Calculated properties

With rev-vdW-DF2, we obtain for the reaction Al(CH3CH(CH2)CH3)2F* → Al(CH3CH(CH2)CH3)2* + F* on Al-terminated Ni2Al3(10-11) an Al-F separation at the saddle point for the dissociating bond of 3.46 Å, an imaginary frequency of the transition state (magnitude, rigid slab) of 30 cm⁻¹ and a zero-point energy correction to the forward activation energy of -0.03 eV.